Within r2SCAN+rVV10, HfO<sub>2</sub> in the tetragonal P42/nmc structure with Ca replacing 3.12% of the cations, charge-balanced by vacancies on 1.56% of the O sites (coherent with the (001) plane of the polar phase at -2% biaxial strain, in its own most stable orientation, one SQS supercell (Hf<sub>31</sub>CaO<sub>63</sub>)) is found to have an average Bader charge of Ca of 1.57 e, an average Bader charge of Hf of 2.73 e and an average Bader charge of O of -1.37 e.
the reaction MoCl5* → MoCl4* + Cl* on Mo(110) precovered with 10.7 H per nm² (1.12 nm² cell) was studied in harmonic transition-state theory on r2SCAN+rVV10//rev-vdW-DF2 (remark: the same calculation in rev-vdW-DF2 missed its lab check on clean surfaces' barriers; the saddle has no imaginary mode on a rigid slab; the layer rearranges into a higher form than its reference, and a lower one may exist; may be too fast, as any rise to the separated fragments isn't counted), where its log10 of the reactive sticking coefficient at 300 °C, neglecting site blocking by the layer equals 0.0.
gaseous Zn(tBu)⁺ (singlet, cation of: (tert-butyl)zinc) was studied in ωB97X-D3(BJ), where its centre-to-ligand Zn–C distance equals 2.140 Å.
Fe<sub>Ga</sub> in β-Ga<sub>2</sub>O<sub>3</sub> (charge 0, spin 5/2, on the Ga site with 6 O at a mean 2.00 Å, about Cs symmetry, nucleus: Ga with 4 O at 1.83 to 1.86 Å, 3.34 Å from the atom with the most spin, mean of 2 alike) was studied in HSE06 (remark: the isotropic part lacks core polarization), where its A<sub>iso</sub>(⁶⁹Ga) equals 3.96 MHz and its Ga-69 dipolar hyperfine constant A<sub>dip</sub> (A∥ = A<sub>iso</sub> + 2A_dip) equals 0.72 MHz.
Within LAK on r2SCAN geometries, an O atom (bonded to 4 In; 2.82 Å from the defect) at an O vacancy (charge +2; the missing O was bonded to 2 In and 1 Zn; nearest metals Zn at 2.1 Å, In at 2.4 Å, In at 2.4 Å, Zn at 3.0 Å and In at 3.3 Å) in a-InGaZnO (In:Ga:Zn = 5:1:6) (remark: such values missed their lab check; a learned potential made the glass; includes a lasting rearrangement of the glass) is found to have a C_Q (e²qQ/h) of ¹⁷O of 0.97 MHz.
Within r2SCAN, an interstitial O2 molecule in amorphous In-Ga-Zn oxide (In:Ga:Zn = 4:1:1) (charge 0, as a triplet O2 molecule, with O bonded to no metal, and O bonded to In at 2.59 Å) (remark: a learned potential made the glass) is found to have an internuclear separation of the bonded O–O pair of 1.218 Å, a highest harmonic vibrational frequency of the defect atoms (host fixed) of 1473 cm-1 and a mean q<sub>Bader</sub> of that O of -0.08 e.
interstitial H in amorphous In-Ga-Zn oxide (In:Ga:Zn = 1:2:1) (171-atom sample no. 8, Fermi level at the conduction band minimum, against ½H2) was studied in DD-PBE0 (remark: a learned potential made the glass; the activation energy is too high, to judge by measurements), where its E<sub>form</sub>,min + E<sub>mig</sub> (long-range), charge +1 equals 1.08 eV.
Within r2SCAN on HSE06 geometries, P<sub>Hf</sub> in monoclinic HfO<sub>2</sub> (P2<sub>1</sub>/c) (charge 0, spin 1/2, about C1 symmetry, nucleus: O with 1 P at 1.57 Å and 2 Hf at 2.22 to 2.26 Å, 1.57 Å from the atom with the most spin) (remark: this charge is never the stable one; in a test radical the isotropic part was over 25% off the all-electron value) is found to have a ¹⁷O isotropic hyperfine coupling constant of -40.7 MHz and a ¹⁷O anisotropic HFCC A<sub>aniso</sub> (A∥ = A<sub>iso</sub> + 2A_aniso) of -16.7 MHz.
Within PBEsol, interstitial C in a heterostructure of monoclinic ZrO<sub>2</sub>(010) between TiN(001) electrodes carrying 5.5 extra O per square nanometre (1.3 Å from the outermost atomic plane of the electrode at interface 1, 9.2×10¹³ cm⁻²) (remark: one site in one model; another form of the defect shifts it differently; only its sign was checked against measurements) is found to have an electron barrier shift (positive for an increase in effective work function) of -0.23 eV.
Within ωB97M-V/C-PCM//B3LYP-D4, the aqueous cleavage of the Ge-Si bond of Ge(OSiH3)3-SiH3 (a cluster model of SiGe under its native oxide) by F⁻ (3 additional explicit water molecules, 1 M etchant, associative mechanism) (remark: this method missed its lab check; no saddle was found, so a constrained structure stands in for it; in ωB97M-V/SMD it lies below a neighboring minimum, so is no barrier from that side) is found to have a free energy of the Ge–F bond-forming transition state TS1 relative to the isolated reactants at 25 °C of 33.3 kJ mol⁻¹.
Within PBEsol, polar orthorhombic (Pca21) ZrO2 with Er on 6.25% of the cation sites and compensating vacancies on 1.56% of the O sites (stress-free, one quasi-random Zr30Er2O63 cell, uniform polarization reversal through the tetragonal structure) (remark: not checked against measurements) is found to have a polarisation switching barrier of 30.1 meV per formula unit, an energy difference between the reversed and initial states at fixed dopant positions of 11.5 meV per formula unit and a ferroelectric polarization P<sub>s</sub> along c, half of the total reversal 2P_s of 49.1 μC cm⁻².
Hf(NO3)4 adsorbed on a full inhibitor layer of butanethiol (bound by BuSH → C4H9S* + ½ H2; 6.1 per nm²), less one molecule per cell, on clean (111) facet of Cu (1.48 nm² slab cell, gas phase at 10 Pa) was studied in transition-state theory on rev-vdW-DF2//r2SCAN+rVV10 (remark: not checked against measurements; the adsorbed precursor is ionized, so this holds only at about one per cell; with estimated vibrations), where its lg θ<sub>eq</sub> for molecular adsorption at 250 °C, with no reactions considered equals -6.4.
Within transition-state theory on rev-vdW-DF2//r2SCAN+rVV10, HfCl4 adsorbed on a full inhibitor layer of acetic acid (bound by AcOH → C2H3O2* + ½ H2; 7.6 per nm²), less one molecule per cell, on clean (0001) facet of Ru (surface cell area 1.57 nm²) (remark: not checked against measurements; the inhibitors move aside, over an unknown barrier; with estimated vibrations) is found to have an Arrhenius desorption activation energy of the intact molecule at 250 °C of 0.76 eV, a log10 of the first-order rate constant for molecular desorption in s⁻¹ at 150 °C of 8.6, a log10 of the first-order rate constant for molecular desorption in s⁻¹ at 250 °C of 10.3 and a log10 of the first-order rate constant for molecular desorption in s⁻¹ at 350 °C of 11.5.
a Pca2_1 Hf<sub>0.5</sub>Zr<sub>0.5</sub>O<sub>2</sub> (100) slab in vacuum (4 cation layers) (c as the polar axis, Hf layers alternating with Zr layers, each surface carrying 2 adsorbed H<sub>2</sub>O per 26 Å²) was studied in PBEsol on r2SCAN+rVV10 geometries (remark: not checked against measurements), where its E<sub>rel</sub> w.r.t. monoclinic P21/c bulk and H<sub>2</sub>O(g) at 0 K equals 3.7 meV per cation and its bulk energy of the parent phase with respect to monoclinic P21/c bulk equals 55.2 meV per cation.
A Zn atom (bonded to 4 O; 3.31 Å from the defect) at interstitial H (charge +1; as a hydroxyl; nearest metals Zn at 2.3 Å, Ga at 2.4 Å, Zn at 2.7 Å, In at 2.8 Å and Ga at 2.9 Å) in a-InGaZnO (In:Ga:Zn = 3:1:2) was studied in r2SCAN (remark: not checked against measurements; a learned potential made the glass; without the cell's charged background, about 0.2 eV higher per unit of positive charge; with the core hole its sign may differ), where its initial-state chemical shift of the Zn 1s binding energy from its mean in the defect-free film equals 0.00 eV and its initial-state contribution to the Zn 1s binding energy shift, referenced to the same atom with no defect present equals 0.04 eV.
Within r2SCAN+rVV10, the reaction Si-O + H2O → Si-OH + H-O of one molecule with one Si-O bond in low-density amorphous form of SiO<sub>2</sub> (at one Si–O–Si bridge of 160° chosen for a low-energy transition state and product, scissile bond 1.63 Å, 4 O around the attacked Si, 2 Si around the leaving O) (remark: not checked against measurements; the glass is a bond-switching model) is found to have an energy of the unreacted molecule adjacent to the bond vs. the isolated molecule and guest-free glass of -0.56 eV.
the gas-phase reaction Sn(tBu)(NMe2)3 + H2O → Sn(NMe2)3(OH) + isobutane was studied in ωB97M(2)//PBE0-D3(BJ) (remark: not checked against measurements; the barrier from the reactants' complex may be much higher), where its ΔH‡ (298 K), one step, relative to separated reactants equals 154.5 kJ mol⁻¹.
One CO2 molecule in carbon-doped oxide (SiCOH) with one CH3 for every three Si (amorphous Si<sub>30</sub>C<sub>10</sub>O<sub>55</sub>H<sub>30</sub> model) (bottleneck aperture in one simulation box, ringed by 11 Si and 11 O atoms, centered 2.1 Å from the closest atom of the empty glass, 2.34 Å O-to-H closest contact) was studied in r2SCAN+rVV10 (remark: the glass is a bond-switching model), where its hop distance over the barrier equals 6.9 Å, its Δr<sub>max</sub> of the glass atoms (initial to final state of the jump) equals 1.5 Å, its barrier height of that single hop above the higher of its two minima, at coarser numerical settings equals 0.17 eV and its saddle-point energy of that single hop relative to its lower-energy endpoint (lower-precision settings) equals 0.75 eV.
the reaction Ti(N(CH3)2)(Cp)* → Ti(N(CH3)2)* + (Cp)* on Al-terminated Al3Ti(110) was studied in rev-vdW-DF2 (remark: the program warned about an electronic state), where its Ti–C distance in the transition state, breaking bond equals 3.67 Å, its imaginary frequency of the transition state (magnitude, rigid slab) equals 38 cm-1, its net QTAIM charge on the adsorbate in the transition state equals -0.71 e and its zero-point energy contribution to the forward activation barrier equals -0.09 eV.
t-KNbO<sub>3</sub>(001) (space group P4mm) between TiN(001) electrodes in short circuit (17 cation planes thick, ending in NbO2, rock-salt TiN strained to fit the film, abrupt single-domain model, planes counted from the interface that the polarization points away from) was studied in r2SCAN+rVV10 (remark: not checked against measurements; the electrode is strained by up to 6.0%), where its PDOS of cation plane 7 at the Fermi level equals 0.20 per eV per cation, its PDOS of cation plane 8 at the Fermi level equals 0.0031 per eV per cation, its PDOS of cation plane 9 at the Fermi level equals 0.23 per eV per cation, its PDOS of cation plane 10 at the Fermi level equals 0.0040 per eV per cation, its PDOS of cation plane 11 at the Fermi level equals 0.33 per eV per cation and its PDOS of cation plane 12 at the Fermi level equals 0.0059 per eV per cation.
Within transition-state theory on HSE06-D3(BJ)//r2SCAN+rVV10, the reaction [C6H6N]* + HfCl4 → Cl* + [C6H6N]HfCl3 at a full inhibitor layer of aniline (bound by aniline + OH* → C6H6N* + H2O; 4.2 per nm²) on Cu2O(100) with 5.6 bridging OH per nm² (a model of copper's native oxide) (1.43 nm² cell, gas at 10 Pa) (remark: not checked against measurements; from a constrained structure, not a true saddle; with estimated vibrations) is found to have a k<sub>B</sub> T² d ln k/dT for the reaction from the adsorbed state at 250 °C of 1.53 eV, a log10 of the rate constant from the adsorbed state in s⁻¹ at 250 °C of -2.2 and a log10 of the reactive sticking coefficient at 250 °C of -14.4.
Within ωB97X-D3(BJ), the gas-phase reaction WCl5 + Si(NH2)4 → W(NH2)Cl4 + SiCl(NH2)3 (second reactant: a molecular model of an amino group; surface modeled: silicon nitride) is found to have a W–Cl bond distance (reacting bond, first reactant) of 2.30 Å, a W–Cl Mayer bond order in the first reactant (reacting bond) of 1.10, a Hirshfeld charge of W in the first reactant of 0.51 e, a R_Si–N (reacting bond in reactant 2) of 1.72 Å, a Mayer bond index for the Si-N bond that reacts in the second reactant of 1.18 and a Hirshfeld (stockholder) charge of silicon in the second reactant of 0.46 e.
HfO<sub>2</sub> in the tetragonal P42/nmc structure with Ba replacing 3.12% of the cations, charge-balanced by vacancies on 1.56% of the O sites (coherent with the (111) plane of the polar phase at +1% biaxial strain, in its own most stable orientation, one SQS supercell (Hf<sub>31</sub>BaO<sub>63</sub>)) was studied in r2SCAN (remark: the same calculation in r2SCAN+rVV10 missed its lab check; the tetragonal cell is distorted, and is tetragonal only on average), where its direction-averaged clamped-strain static permittivity equals 31.4, its static permittivity normal to the film at fixed strain, with its fourfold axis at about 55° to the film's normal equals 25.9, its lowest principal clamped static permittivity ε^S equals 25.2, its middle principal static relative permittivity at fixed strain equals 30.2 and its highest principal static relative permittivity at constant strain equals 38.8.
a 2-atom Ir cluster on Si(100)-(2×1):Cl with one Cl on each dimer atom (lowest-energy motif found, surface reactions not excluded) was studied in HSE06+D3(BJ)//r2SCAN+rVV10 (remark: the same calculation in r2SCAN+rVV10 missed its lab check; an atom lies within the surface; may include a change of the surface itself; includes the cost of raising sunken adatoms to the surface; it reacts with the surface, and a lower structure may well be missing; the program warned about an electronic state), where its energy gain per atom on clustering of isolated adatoms (positive if clustering is favourable) equals 0.25 eV.